DFT results

6-atom Zn nucleus on H-terminated Si(111) (1 H per top Si), most stable structure that is 3D or stands on the surface by r2SCAN+rVV10 => shortest Zn-Zn internuclear distance in the cluster 2.52 Å, nearest-neighbour distance to surface H 2.31 Å, Q_Bader of the cluster 0.17 e, total Hirshfeld spin moment of the cluster 0.0 μB, energy to detach the cluster from the support with its shape held frozen (positive if bound) 0.70 eV
zinc cluster (n = 2) on a bare alpha-phase Al2O3(0001) substrate, most stable flat-lying geometry by r2SCAN+rVV10 => shortest Zn-Zn internuclear distance in the cluster 2.44 Å, nearest-neighbour distance to surface O 2.04 Å, Q_Bader of the cluster 0.08 e, total Hirshfeld spin moment of the cluster 0.0 μB, energy to detach the cluster from the support with its shape held frozen (positive if bound) 1.39 eV
AlN(10-10)-supported Zn_3 cluster (bare support), most stable flat-lying geometry by r2SCAN+rVV10 (remark: the flat form isn't level) => shortest Zn-Zn internuclear distance in the cluster 2.46 Å, nearest-neighbour distance to surface N 1.97 Å, Q_Bader of the cluster -0.04 e, total Hirshfeld spin moment of the cluster 0.0 μB, energy to detach the cluster from the support with its shape held frozen (positive if bound) 3.28 eV
zinc cluster containing 3 atoms, supported on ruthenium(0001), most stable flat-lying geometry by r2SCAN+rVV10 (remark: the program warned about an electronic state) => shortest Zn-Zn internuclear distance in the cluster 2.65 Å, nearest-neighbour distance to surface Ru 2.58 Å, Q_Bader of the cluster 0.48 e, total Hirshfeld spin moment of the cluster 0.0 μB, energy to detach the cluster from the support with its shape held frozen (positive if bound) 5.93 eV
zinc cluster (n = 4) on a bare monoclinic-phase HfO2(-111) substrate, most stable flat-lying geometry by r2SCAN+rVV10 => shortest Zn-Zn internuclear distance in the cluster 2.41 Å, nearest-neighbour distance to surface O 1.94 Å, Q_Bader of the cluster 0.35 e, total Hirshfeld spin moment of the cluster 0.0 μB, energy to detach the cluster from the support with its shape held frozen (positive if bound) 2.98 eV